Calculated properties

Formula; Symmetry; System; Functional; Remark; Result
inverse spinel Cd2SnO4; Imma; neutral Cd interstitial, 28-atom cell, from the pure elements; PBEsol; -; defect formation enthalpy ΔHf 1.73 eV
CdZn3O4; P3m1; neutral antisite Zn on the Cd sublattice (Zn_Cd) (site 2 of 2), 48-atom cell, μi = μi(pure element); SevenNet-0 (machine-learned potential); -; defect formation enthalpy ΔHf -1.16 eV
In2SeS; P-3m1; 2D form, 1-layer slab; r²SCAN+D3(BJ); doubtful; electron affinity χ 4.37 eV
GaAl3PAs3; R3m; -; PBE; -; "unit cell dimension a 4.015 angstrom; c-axis lattice parameter 39.33 angstrom; ρ_calc 3.686 g/cm³; average nearest-neighbour interatomic distance 2.444 angstrom; shortest interatomic distance 2.389 angstrom"